- trigonal Pt2IrTe6 (P-31m): r2SCAN+rVV10 mean Bader charge (Pt) -0.46 e, mean Bader charge (Ir) -0.39 e, mean Bader charge (Te) 0.22 e
- rhombohedral Ba8Pt3Cu (R-3m): r2SCAN+rVV10 shear modulus 6.2 GPa, Young's modulus 16.2 GPa, Poisson ratio 0.31, density 5.37 g/cm³, hydrostatic bulk modulus 13.5 GPa, universal anisotropy index 1.5